a-InGaZnO (In:Ga:Zn = 2:3:1), Ga atom (with a share of the trapped electrons; neighbours O at 1.87, 1.91 and 1.94 Å; nearest metal Ga at 2.39 Å; 4.64 Å from the defect) at interstitial H (charge -1; as a hydroxyl; nearest metals Ga at 2.3 Å, Zn at 2.5 Å, In at 2.6 Å, Ga at 3.1 Å and In at 3.1 Å) by HSE06 on r2SCAN geometries (remark: such values missed their lab check; a learned potential made the glass; metals trap two of the electrons, and in HSE06 such forms are almost never as stable as charge +1; includes a lasting rearrangement of the glass) → ⁷¹Ga C_Q -28.2 MHz, EFG asymmetry parameter η 0.46
a-GaZnO (Ga:Zn = 2:1), Ga atom (bonded to 4 O; 3.56 Å from the defect) at an O vacancy (charge +2; the missing O was bonded to 2 Ga and 1 Zn; nearest metals Zn at 2.2 Å, Ga at 2.7 Å, Ga at 3.3 Å, Ga at 3.5 Å and Zn at 3.5 Å) by HSE06 on r2SCAN geometries (remark: such values missed their lab check; a learned potential made the glass) → ⁷¹Ga C_Q -12.4 MHz
amorphous In-Ga oxide (In:Ga = 1:5), Ga atom (neighbours O at 1.80, 1.84, 1.84 and 1.85 Å; nearest metal Ga at 2.90 Å; 2.68 Å from the defect) at an O vacancy (charge +2; the missing O was bonded to 3 Ga; nearest metals Ga at 2.1 Å, Ga at 2.3 Å, Ga at 2.7 Å, Ga at 2.7 Å and Ga at 3.8 Å) by DFT (r2SCAN) (remark: such values missed their lab check; a learned potential made the glass) → ⁷¹Ga C_Q 20.8 MHz, EFG asymmetry parameter η 0.68
a-InGaZnO (In:Ga:Zn = 1:2:1), Ga atom (bonded to 4 O at 1.84 to 1.93 Å), defect-free, melt-quenched sample 6 by LAK on r2SCAN geometries (remark: such values missed their lab check; a learned potential made the glass) → ⁷¹Ga C_Q 22.9 MHz
a-InGaO (In:Ga = 1:2), Ga atom (bonded to 5 O at 1.85 to 2.11 Å) (the higher in coupling of 2 such), defect-free, melt-quenched sample 3 by r2SCAN with semicore states (remark: such values missed their lab check; a learned potential made the glass) → ⁷¹Ga C_Q 26.9 MHz
amorphous form of Ga<sub>2</sub>O<sub>3</sub>, Ga atom (bonded to 4 O; 3.45 Å from the defect) at interstitial H (charge +1; as a hydroxyl; nearest metals Ga at 2.4 Å, Ga at 2.4 Å, Ga at 2.5 Å, Ga at 2.5 Å and Ga at 2.6 Å) by HSE06 on r2SCAN geometries (remark: such values missed their lab check; a learned potential made the glass; the sign means little, as η is near 1) → ⁷¹Ga C_Q 19.2 MHz
amorphous In-Ga-Zn oxide (In:Ga:Zn = 3:2:1), Ga atom (bonded to 5 O at 1.91 to 1.98 Å), defect-free, quenched sample 3 by r2SCAN with semicore states (remark: such values missed their lab check; a learned potential made the glass) → ⁷¹Ga C_Q 27.0 MHz
a-InGaO (In:Ga = 2:1), Ga atom (bonded to 5 O; 2.95 Å from the defect) at interstitial H (charge -1; as H on metal; nearest metals In at 2.0 Å, In at 2.0 Å, Ga at 3.0 Å, Ga at 3.2 Å and In at 3.5 Å) by HSE06 on r2SCAN geometries (remark: such values missed their lab check; a learned potential made the glass; usually not the lowest form at this charge; includes a lasting rearrangement of the glass) → ⁷¹Ga C_Q -29.5 MHz